Formula & Space group & System & Theory & Remark & Result & experimental value \\
\hline
2H-niobium(IV) sulfide & - & Ge$_\text{Nb}$, 1 out of 8 & LDA & doubtful: the cells may differ in a second way, such as a distortion that only some of them made, so their differences needn't come from the stated change & density of states within about 0.4 eV of the Fermi level 0.644 states/eV per atom & - \\
lacunar spinel V$_{4}$AlS$_{8}$ & #216 & Se$_\text{S}$ (4-fold site), 1 out of 16 & MACE-MPA-0 (machine-learned potential) & - & substitution energy 0.3 eV & - \\
Ba$_{2}$Ag$_{5}$BiS$_{6}$ & #12 & - & r²SCAN & - & lattice constant a 13.85 Å; lattice constant b 4.234 Å; lattice constant c 11.36 Å & - \\
MoB$_{3}$ (molybdenum triboride) & #166 & C$_\text{B}$, 1 out of 24 & LDA & doubtful: it includes the strain energy of another functional's geometry & substitution energy 1.1 eV & - \\
ZrInSb2 & Amm2 & neutral H interstitial, 24-atom cell & r²SCAN+D3(BJ)-ATM+SOC & - & density of states within about 0.4 eV of the Fermi level 0.327 states/eV per atom & - \\
LaZnAl & #12 & neutral Zn$_\text{Al}$, 24-site supercell, all Δμ = 0 relative to the elemental phases & PET-OMAD-S (machine-learned potential) & - & defect formation energy 0.1 eV & - \\
La$_{3}$Co$_{2}$Sn$_{7}$ & #10 & neutral Sn$_\text{Co}$, cell size N$_{atoms}$ = 24 & r²SCAN & - & mean outward shift of the defect site's first shell of neighbours 0.248 Å; largest shift of a host atom 0.552 Å & - \\
CdGa$_{2}$O$_{4}$ (cadmium gallium oxide) & #111 & neutral H$_\text{i}$, 28-site supercell, all Δμ = 0 relative to the elemental phases & HSE06 & doubtful: it includes the strain energy of another functional's geometry & defect formation energy 0.6 eV & - \\
La$_{2}$PdNiCu & #11 & (010) face, 4.1 Å thin film & HSEsol & - & density of states within about 0.2 eV of the Fermi level 0.732 states/eV per atom & - \\
L12 triiron aluminide & #221 & - & PBEsol & - & elastic constant C44 142.6 GPa; largest spin moment on one atom 2.320 μB; Poisson's ratio (Hill average) 0.358 & Fe3Al (bcc, CsCl superlattice): ordered moment 2.14 μB (for Fe, Fe II site) \\
ordered Cd$_{0.5}$Zn$_{0.5}$Te & #8 & - & r²SCAN & - & mean electron mass 0.11 m_e & - \\
Ba$_{2}$YO$_{3}$F & #129 & - & SevenNet-0 (machine-learned potential) & without LO-TO splitting & top optical phonon 534 cm-1 & - \\